DFT results

Formula, Space group, System, Method, Remark, Result
Pt2Pd2SeSTe2, "P3m1, No. 156", on the lattice of Pd2Ni2SeSTe2, DFT (PBEsol), -, DOS within ~0.2 eV of EF 0.491 states/eV per atom
Cu2LaSi2, "I4/mmm, No. 139", -, revPBE, -, DOS within ~0.2 eV of EF 0.287 states/eV per atom
Au, I4/mmm, -, DFT (PBE), -, DOS within ~0.2 eV of EF 0.290 states/eV per atom; average vF 13.63 10⁵ m/s; elastic stiffness coefficient c11 124.5 GPa; elastic stiffness coefficient c12 129.9 GPa; elastic stiffness coefficient c13 129.1 GPa; elastic stiffness coefficient c33 191.9 GPa
WNbSe2Te2, "P-6m2, No. 187", -, rev-vdW-DF2, -, DOS within ~0.2 eV of EF 0.589 states/eV per atom
Ti, Im-3m, -, DFT (PBEsol), -, DOS within ~0.2 eV of EF 2.167 states/eV per atom; average vF 3.102 10⁵ m/s; total energy relative to the hexagonal close-packed (A3) phase 104.2 meV/atom
Ru2LaKO6, "P4/mmm, No. 123", -, DFT (PBE), -, DOS within ~0.2 eV of EF 0.683 states/eV per atom; spin polarization near the Fermi level 11.48 %
GaAlMn6C2, "Fm-3m, No. 225", -1.6% uniaxial strain along [111], DFT (PBE), doubtful, DOS within ~0.2 eV of EF 0.710 states/eV per atom
AlRu2Ta, "P4/mmm, No. 123", -, vdW-DF-C09, -, DOS within ~0.2 eV of EF 0.230 states/eV per atom; average vF 4.695 10⁵ m/s
La2Ag4SnGa, R-3m, -, DFT (PBE), -, DOS within ~0.2 eV of EF 0.288 states/eV per atom
Cu2SeTe, "P-6m2, No. 187", +0.8% uniaxial strain along [0001], DFT-LDA, -, DOS within ~0.2 eV of EF 0.543 states/eV per atom; average vF 6.828 10⁵ m/s
W2GeSi3, "Cm, No. 8", +2% uniaxial strain along [001], r²SCAN+rVV10, -, DOS within ~0.2 eV of EF 0.092 states/eV per atom
NiCoSi4, "P4/mmm, No. 123", +2% biaxial strain in the (001) plane, DFT-LDA, -, DOS within ~0.2 eV of EF 0.178 states/eV per atom
Ga2NP, "R3m, No. 160", on the lattice of Al2NP, DFT (PBE), -, DOS within ~0.2 eV of EF 0.076 states/eV per atom
YPb2PS6, Fm-3m, -, r2SCAN meta-GGA, -, DOS within ~0.2 eV of EF 0.245 states/eV per atom
Nb2TaN3, "Immm, No. 71", -, DFT (PBE), -, DOS within ~0.2 eV of EF 0.464 states/eV per atom
VNbO4, Cmmm, +1% biaxial strain in the (010) plane, DFT (PBEsol), -, "DOS within ~0.2 eV of EF 0.576 states/eV per atom; spin polarization near the Fermi level 83.79 %; largest local magnetic moment (spin contribution) 1.521 μ_B; strain energy Es 3.502 meV/atom; average in-plane normal stress (+ tensile, − compressive) 5.323 GPa"